Simulation summary

RbAuS2 (P4/mbm, tetragonal), (100) surface plane, 15.3 Å thick film; optB88-vdW; calculated band gap 0.88 eV
Rh5Al, film with its surfaces parallel to the (101) planes, ≈11-Å-thick layer, film plane {331} in the underlying cubic frame, outermost Rh exchanged for Co; HSEsol; calculated band gap 0.00 eV
Th2NSbO, film with its surfaces parallel to the (100) planes, thickness t ≈ 10 Å; hybrid DFT (HSE06); calculated band gap 0.00 eV
InGa2AsSb2 (Imm2, orthorhombic); HISS; calculated band gap 0.93 eV
Ag3GeS4 (Pmn21); vdW-DF-cx; calculated band gap 0.00 eV
Yb2Pd5Pt (I4/mmm); DFT-PBEsol; calculated band gap 0.00 eV
NbCu2 (P6/mmm, hexagonal), (10-11) surface plane, 10.5 Å thick film; DFT (r2SCAN); calculated band gap 0.00 eV
Mg2Pd (I4/mcm, tetragonal), (101) surface plane, 8.4 Å thick film; hybrid DFT (HSE06); calculated band gap 0.00 eV
NbF4 (I4/mmm, tetragonal), two-dimensional structure, 1 ML; HSE06+D3(BJ); calculated band gap 0.00 eV
Ca2AgAuAs2 (P-6m2, hexagonal), (11-20) surface plane, 8.8 Å thick film; HSE12s; calculated band gap 1.06 eV
SrY2S3 (P-3m1, trigonal), (11-20) surface plane, 5.9 Å thick film; hybrid DFT (HSE06); calculated band gap 0.00 eV
ZrTi2Co3Cu6 (Fmmm, orthorhombic); DFT-PBEsol; calculated band gap 0.00 eV